Crystal	Space group	Case	Theory	Remark	Overall energy of reaction per atom etched [eV]
bulk crystalline ScF3	Pm-3m	etch reaction ScF3(s) + 2 pyridine(g) → ScF3(py)2(g) (py = pyridine)	RPBE//r2SCAN+rVV10	only r2SCAN+rVV10 has a lab check's verdict	0.61
amorphous AlOF (a-AlOF)	-	reaction Al* + 3 F* + Hhfac(g) → Al vacancy + AlF2(hfac)(g) + HF(g) at a top Al atom (originally bonded to 4 F and 2 O), in a rebuilt form of the surface, 1.39 nm² cell	rev-vdW-DF2//r2SCAN+rVV10	r2SCAN+rVV10 missed its lab check on which materials etch; one site of one small amorphous model	3.87
MgF2(110)	-	reaction Mg* + 2 F* + 2 Sn(acac)2(g) → Mg vacancy + Mg(acac)2(g) + 2 SnF(acac)(g) at a top Mg atom (originally bonded to 5 F), 1.58 nm² cell	ωB97M-V//r2SCAN+rVV10	r2SCAN+rVV10 missed its lab check on which materials etch	4.02
NiCl2(10-14)	-	reaction Ni* + 2 Cl* + 2 NH3(g) → Ni vacancy + NiCl2(NH3)2(g) at a top Ni atom (originally bonded to 5 Cl), 1.44 nm² cell	r2SCAN+rVV10	not checked against measurements; another spin state is close in energy	0.94
bulk crystalline ZnF2	P42/mnm	etch reaction ZnF2(s) + 2 H2(g) → ZnH2(g) + 2 HF(g)	ωB97M-V//r2SCAN+rVV10	only r2SCAN+rVV10 has a lab check's verdict	3.58
fluorinated (110) surface of rutile SnO2 bearing 9.3 F atoms per nm²	-	reaction Sn* + 4 F* + HCl(g) → Sn vacancy + SnF3Cl(g) + HF(g) at a top Sn atom (originally bonded to 5 O and 1 F), 1.29 nm² cell	r2SCAN+rVV10	this method missed its lab check on which materials etch; sensitive to the slab's thickness	5.54
LaF3(0001)	-	reaction La* + 3 F* + HCOOH(g) → La vacancy + LaF2(HCOO)(g) + HF(g) at a top La atom (originally bonded to 9 F), 1.33 nm² cell	r2SCAN+rVV10	this method missed its lab check on which materials etch	6.12
amorphous ZrF4 (a-ZrF4)	-	reaction Zr* + 4 F* + Hhfac(g) → Zr vacancy + ZrF3(hfac)(g) + HF(g) at a top Zr atom (originally bonded to 6 F), 1.39 nm² cell	rev-vdW-DF2//r2SCAN+rVV10	r2SCAN+rVV10 missed its lab check on which materials etch; one site of one small amorphous model	2.41
amorphous GaF3	-	reaction Ga* + 3 F* + 3 Hacac(g) → Ga vacancy + Ga(acac)3(g) + 3 HF(g) at a top Ga atom (originally bonded to 5 F), 1.39 nm² cell	rev-vdW-DF2//r2SCAN+rVV10	r2SCAN+rVV10 missed its lab check on which materials etch; one site of one small amorphous model	1.55
CoCl2(10-14)	-	reaction Co* + 2 Cl* + HI(g) → Co vacancy + CoClI(g) + HCl(g) at a top Co atom (originally bonded to 5 Cl), 1.49 nm² cell	r2SCAN+rVV10	this method missed its lab check on which materials etch	2.66
HfO2(-111) (monoclinic, chlorinated surface, 9.2 Cl/nm²)	-	reaction Hf* + 4 Cl* + 3 HNMe2(g) → Hf vacancy + HfCl(NMe2)3(g) + 3 HCl(g) at a top Hf atom (originally bonded to 4 O and 3 Cl), 1.31 nm² cell	HSE06-D3(BJ)//r2SCAN+rVV10	r2SCAN+rVV10 missed its lab check on which materials etch; includes the strain of a crowded layer; may include a rearrangement of the surface	4.56
HfF4(100)	-	reaction Hf* + 4 F* + 4 Hhfac(g) → Hf vacancy + Hf(hfac)4(g) + 4 HF(g) at a top Hf atom (originally bonded to 6 F), 1.52 nm² cell	ωB97M-V//r2SCAN+rVV10	r2SCAN+rVV10 missed its lab check on which materials etch	2.71
m-ZrO2(-111) fluorinated to 18.0 F per nm²	-	reaction Zr* + 4 F* + HCl(g) → Zr vacancy + ZrF3Cl(g) + HF(g) at a top Zr atom (originally bonded to already come out onto the surface, 6.4 Å from its site, and has 6 F), in a rebuilt form of the surface, 1.33 nm² cell	ωB97M-V//r2SCAN+rVV10	r2SCAN+rVV10 missed its lab check on which materials etch; the surface has many rebuilt forms, and lower ones may exist; the surface is metastable, as it has a lower form	2.75
Cu(111) with an adatom	-	reaction Cu* + 2 Hacac(g) → Cu(acac)2(g) + H2(g) at the added Cu atom (originally bonded to 3 Cu), 1.37 nm² cell	rev-vdW-DF2//r2SCAN+rVV10	not checked against measurements	0.44
amorphous HfOF2 (a-HfOF2)	-	reaction Hf* + 4 F* + 3 SiCl4(g) → Hf vacancy + HfFCl3(g) + 3 SiFCl3(g) at a top Hf atom (originally bonded to 6 F), 1.39 nm² cell	HSE06-D3(BJ)//r2SCAN+rVV10	r2SCAN+rVV10 missed its lab check on which materials etch; one site of one small amorphous model	1.61
bare (111) facet of bixbyite-structured In2O3	-	reaction In* + 3 HCl(g) + THF(g) → In vacancy holding 3 H + InCl3(THF)(g) at a top In atom (originally bonded to 5 O), 1.78 nm² cell	ωB97M-V//r2SCAN+rVV10	not checked against measurements; the last uptake includes an O atom's return to its site	-2.52